Calculated properties

Calculations on rhombohedral nickel subsulfide (10-11)/trirutile zinc antimonate (100) with r2SCAN+rVV10 yield a shortest distance across of 1.59 Å and an interface dipole of -1.73 eV.
Calculations on Fm-3m Ag(100) on P63mc AlN(10-10) with r2SCAN+rVV10 (remark: this method failed a lab check: work of separation) yield a work of separation of 1.47 J/m².
Calculations on body-centered cubic molybdenum(111)/rhombohedral cadmium chloride (0001) with r2SCAN+rVV10 with HSE06 band edges (remark: this method failed a lab check: a barrier's change between two metals on one substrate) yield an electron barrier of 0.0910 eV and a hole barrier of 4.77 eV.
Calculations on the cubic calcium sulfide (100)/orthorhombic strontium bismuth tantalate (100) heterointerface with r2SCAN+rVV10 with HSE06 band edges yield a valence offset (film less substrate) of 1.53 eV and a conduction offset (film less substrate) of 1.19 eV.